gas-phase electron-impact dissociative ionization e + LaCl3(CO) → LaCl3⁺ + CO + 2e by B2GP-PLYP-D3(BJ)//ωB97X-D3(BJ) (remark: not checked against measurements) → thermodynamic threshold energy at 0 K 10.65 eV
gas-phase dissociative electron attachment e⁻ + PMe2(OiPr) → PMe2 + OiPr⁻ by B2GP-PLYP-D3(BJ)//ωB97X-D3(BJ) (remark: not checked against measurements) → thermodynamic threshold energy at 0 K 1.88 eV
gas-phase dissociative ionization e⁻ + ScH(NEtMe)2 → ScH(NEtMe)⁺ + NEtMe + 2 e⁻ by r²SCAN-D4//ωB97X-D3(BJ) (remark: not checked against measurements) → thermodynamic threshold energy at 0 K 9.12 eV
gas-phase ion-pair formation e⁻ + CoCp(thf) → CoCp⁻ + THF⁺ + e⁻, thf: tetrahydrofuran by r²SCAN-D4//ωB97X-D3(BJ) (remark: not checked against measurements; a structure keeps a stray imaginary mode) → thermodynamic threshold energy at 0 K 9.14 eV
gas-phase dissociative ionization e⁻ + Hf(NMe2)3(OSiH3) → Hf(NMe2)3⁺ + SiH3O + 2 e⁻ by B2GP-PLYP-D3(BJ)//ωB97X-D3(BJ) (remark: not checked against measurements) → thermodynamic threshold energy at 0 K 11.48 eV
the gas-phase dissociative ionization e⁻ + TiCl3(dmae) → TiCl2(dmae) + Cl⁺ + 2 e⁻, dmae: 2-dimethylaminoethoxo by PBE0-D3(BJ)//ωB97X-D3(BJ) (remark: not checked against measurements) → thermodynamic threshold energy at 0 K 16.44 eV
gas-phase dissociative electron attachment e⁻ + InMe(NHtBu) → InMe + NHtBu⁻ by CCSD(T)//ωB97X-D3(BJ) (remark: not checked against measurements) → thermodynamic threshold energy at 0 K 0.59 eV
the gas-phase dissociative electron attachment e⁻ + TeH(NiPr2) → Te(NiPr2)⁻ + H by ωB97M-V//ωB97X-D3(BJ) (remark: not checked against measurements) → thermodynamic threshold energy at 0 K 0.92 eV
gas-phase dissociative electron attachment e⁻ + PtCpMe3 → PtCpMe2 + CH3⁻ by ωB97M-V//ωB97X-D3(BJ) (remark: not checked against measurements) → thermodynamic threshold energy at 0 K 2.16 eV
the gas-phase ion-pair formation e⁻ + LaCl3(CO) → LaCl2(CO)⁺ + Cl⁻ + e⁻ by B2GP-PLYP-D3(BJ)//ωB97X-D3(BJ) (remark: not checked against measurements) → thermodynamic threshold energy at 0 K 7.64 eV
gas-phase ion-pair formation e⁻ + Zr(NMe2)(OH)3 → Zr(OH)3⁻ + NMe2⁺ (rearranged) + e⁻ by ωB97M-V//ωB97X-D3(BJ) (remark: not checked against measurements) → thermodynamic threshold energy at 0 K 9.18 eV
the gas-phase ion-pair formation e⁻ + SbMe2Ph → SbMe2⁺ + Ph⁻ + e⁻ by B2GP-PLYP-D3(BJ)//ωB97X-D3(BJ) (remark: not checked against measurements) → thermodynamic threshold energy at 0 K 9.44 eV
the gas-phase dissociative ionization e⁻ + Sn(GeH3)Cl3 → SnCl3⁺ + GeH3 + 2 e⁻ by CCSD(T)//ωB97X-D3(BJ) (remark: not checked against measurements) → thermodynamic threshold energy at 0 K 11.35 eV
gas-phase dissociative ionization e⁻ + GeMe3(dmp) → GeMe2(dmp) + CH3⁺ + 2 e⁻, dmp: 3-dimethylaminopropyl by PBE0-D3(BJ)//ωB97X-D3(BJ) (remark: not checked against measurements) → thermodynamic threshold energy at 0 K 13.27 eV
the gas-phase dissociative electron attachment e⁻ + LaCl2(OEt) → LaCl(OEt) + Cl⁻ by PBE0-D3(BJ)//ωB97X-D3(BJ) (remark: not checked against measurements) → thermodynamic threshold energy at 0 K 1.69 eV
gas-phase dissociative ionization e⁻ + SnMe2(OMe)2 → SnMe2(OMe) + OCH3⁺ (rearranged) + 2 e⁻ by CCSD(T)//ωB97X-D3(BJ) (remark: not checked against measurements) → thermodynamic threshold energy at 0 K 10.74 eV
gas-phase dissociative ionization e⁻ + Ta(NtBu)F → Ta(NtBu) + F⁺ + 2 e⁻ by CCSD(T)//ωB97X-D3(BJ) (remark: not checked against measurements) → thermodynamic threshold energy at 0 K 23.42 eV
gas-phase dissociative electron attachment e⁻ + AgCl(PMe3) → Ag(PMe3) + Cl⁻ by CCSD(T)//ωB97X-D3(BJ) (remark: not checked against measurements) → thermodynamic threshold energy at 0 K 1.01 eV
gas-phase dissociative electron attachment e⁻ + VEt3(OH) → VEt3⁻ (rearranged) + OH by r²SCAN-D4//ωB97X-D3(BJ) (remark: not checked against measurements) → thermodynamic threshold energy at 0 K 3.76 eV
gas-phase dissociative ionization e⁻ + MgCp(OSiMe3) → Mg(OSiMe3) + Cp⁺ + 2 e⁻ by ωB97M-V//ωB97X-D3(BJ) (remark: not checked against measurements) → thermodynamic threshold energy at 0 K 11.93 eV
gas-phase dissociative electron attachment e⁻ + SnCl2(OEt) → SnCl2⁻ + OEt by CCSD(T)//ωB97X-D3(BJ) (remark: not checked against measurements; a structure keeps a stray imaginary mode) → thermodynamic threshold energy at 0 K -0.20 eV
the gas-phase dissociative electron attachment e⁻ + V(OH)(OEt)3 → V(OEt)3⁻ + OH by B2GP-PLYP-D3(BJ)//ωB97X-D3(BJ) (remark: not checked against measurements) → thermodynamic threshold energy at 0 K 3.42 eV
the gas-phase dissociative electron attachment e⁻ + Zr(OMe)4 → Zr(OMe)3 + OCH3⁻ by CCSD(T)//ωB97X-D3(BJ) (remark: not checked against measurements) → thermodynamic threshold energy at 0 K 3.39 eV
gas-phase dissociative electron attachment e⁻ + V(iPr)Cl3 → V(iPr)Cl2 + Cl⁻ by CCSD(T)//ωB97X-D3(BJ) (remark: not checked against measurements; some of this molecule's thresholds have a large triples correction) → thermodynamic threshold energy at 0 K 0.04 eV